DFT results

r²SCAN gives RbIn(CO3)2 (space group R-3) a heat of formation of -1.73 eV atom⁻¹.

r²SCAN predicts that BaAlPaO5 (space group C2/c) has an energy separation between the two highest valence bands of 0.11 eV.